We ran rev-vdW-DF2 on Ga3B3N4P2 (P3m1) and found that its energy of formation is 0.15 eV per atom.
When TaSiCSn (Pmm2) (at 10 GPa) is calculated with DFT (PBEsol), the volume is 15.4 Å³ per atom.
We ran DFT (PBEsol) on a sheet of MoReSe4 and found that its density of states within about 0.2 eV of the Fermi level is 0.477 states/eV per atom.
We ran DFT (PBEsol) on CsCl-type TiCo and found that its density of states within about 0.2 eV of the Fermi level is 1.020 states/eV per atom, its mean Fermi velocity is 3.246 10⁵ m/s, its spin polarisation near the Fermi level is 20.27 % and its largest spin moment on one atom is 0.787 μB.